First-principles data

[DFT-r2SCAN] DyThSbO2 (P4/nmm) (remark: 4f moments left out): magnetic moment = 0.00 μB/atom
[DFT-r2SCAN] TiWRe2 (Fm-3m): magnetic moment = 0.00 μB/atom
[DFT-r2SCAN] NaRhSn2 (Cmcm): magnetic moment = 0.00 μB/atom
[DFT-r2SCAN] Hg2MoO4 (mercurous molybdate) (C2/c): magnetic moment = 0.00 μB/atom
[DFT-r2SCAN] OsIr3Al4 (Im-3m): magnetic moment = 0.00 μB/atom
[r2SCAN+rVV10] LiSrP (P-6m2): magnetic moment = 0.00 μB/atom
[DFT-r2SCAN] LaIrSiN (P4/nmm): magnetic moment = 0.00 μB/atom
[r2SCAN+D4] LiAuC2 (P-6m2): magnetic moment = 0.00 μB/atom
[r2SCAN+rVV10] ZnS2 (Pa-3): magnetic moment = 0.00 μB/atom
[DFT-r2SCAN] CaScFeH6 (F-43m): magnetic moment = 0.11 μB/atom
[DFT-r2SCAN] Dy2CoAs2 (P63/mmc) (remark: 4f moments left out): magnetic moment = 0.00 μB/atom
[DFT-PBEsol] CaYHg2 (Fm-3m): magnetic moment = 0.00 μB/atom
[DFT-r2SCAN] LiYAl2 (P4/mmm): magnetic moment = 0.00 μB/atom
[HSE06+D3] Ga2BrF (I-4m2): magnetic moment = 0.00 μB/atom
[B3LYP] LaAgMo2O8 (I-4): magnetic moment = 0.00 μB/atom
[r2SCAN+rVV10] Li2RhPt (P-6m2): magnetic moment = 0.06 μB/atom
[r2SCAN+rVV10] Na4CdAs2 (R-3m): magnetic moment = 0.00 μB/atom
[DFT-r2SCAN] Ca2BN2(N3) (C2/m): magnetic moment = 0.00 μB/atom
[DFT-PBEsol] HfBH (R-3m): magnetic moment = 0.00 μB/atom
[HSE06+D3] InCl (indium(I) chloride) (Cmcm): magnetic moment = 0.00 μB/atom
[DFT-r2SCAN] V4OsSi3 (P-4m2): magnetic moment = 0.00 μB/atom
[DFT-r2SCAN] rock salt barium telluride (Fm-3m): magnetic moment = 0.00 μB/atom
[DFT-PBE] Ti2Ta2Cu3 (P6/mmm): magnetic moment = 0.00 μB/atom
[r2SCAN+rVV10] Ca2TiS4 (Pnma): magnetic moment = 0.00 μB/atom